First-principles data

Hg2CaBaGe2 (P-3m1), 1/1 SL by PBEsol => formation enthalpy -0.6 eV atom⁻¹
InAlSe2 (P4/mmm), 1/1 SL by MS-B86bl => formation enthalpy -0.3 eV atom⁻¹
Fe2Mn2Sc4Si3Ge (Pm), 4/4 SL by PBEsol => formation enthalpy -0.7 eV atom⁻¹
Ni2Cr2WMo (Imm2), 1/1 SL by PET-OMat-S (machine-learned potential) => formation enthalpy 0.0 eV atom⁻¹